compound; system; theory; remark; result
isolated Na⁰–Cd⁰ atom pair; head-on approach along the lowest potential curve found, at the stated c.m. energy; scalar-relativistic CCSD(T); not checked against measurements; "r_min at 1 eV 2.282 Å; r_min at 3 eV 1.939 Å; r_min at 10 eV 1.564 Å; r_min at 30 eV 1.271 Å; r_min at 100 eV 0.992 Å; r_min at 300 eV 0.736 Å"
isolated Nb⁰–Au⁰ atom pair; head-on approach along the lowest potential curve found, at the stated c.m. energy; scalar-relativistic r2SCAN; not checked against measurements; "r_min at 1000 eV 0.730 Å; r_min at 3000 eV 0.533 Å"
an isolated pair of neutral Zr and Xe atoms; lowest electronic state found, head-on collision, by centre-of-mass energy; scalar-relativistic LDA; not checked against measurements; "r_min at 1000 eV 0.707 Å; r_min at 3000 eV 0.503 Å"
an isolated pair of neutral S and Cd atoms; lowest electronic state found, head-on collision, by centre-of-mass energy; scalar-relativistic CCSD(T); not checked against measurements; "r_min at 1 eV 1.853 Å; r_min at 3 eV 1.737 Å; r_min at 10 eV 1.539 Å; r_min at 30 eV 1.301 Å; r_min at 100 eV 1.024 Å; r_min at 300 eV 0.798 Å"
isolated Ta⁰–Re⁰ atom pair; head-on approach along the lowest potential curve found, at the stated c.m. energy; scalar-relativistic Hartree-Fock; "not checked against measurements; lacks spin-orbit coupling, which matters here"; "r_min at 3 eV 1.911 Å; r_min at 10 eV 1.651 Å; r_min at 30 eV 1.431 Å; r_min at 100 eV 1.195 Å"
isolated O⁰–Ag⁰ atom pair; head-on approach along the lowest potential curve found, at the stated c.m. energy; scalar-relativistic PBE0; not checked against measurements; "r_min at 1000 eV 0.4551 Å; r_min at 3000 eV 0.2951 Å"
an isolated pair of neutral Ne and Re atoms; lowest electronic state found, head-on collision, by centre-of-mass energy; scalar-relativistic LDA; not checked against measurements; "r_min at 300 eV 0.719 Å; r_min at 1000 eV 0.514 Å; r_min at 3000 eV 0.352 Å"
isolated Li⁰–Cu⁰ atom pair; head-on approach along the lowest potential curve found, at the stated c.m. energy; scalar-relativistic Hartree-Fock; not checked against measurements; "r_min at 1000 eV 0.2631 Å; r_min at 3000 eV 0.1554 Å"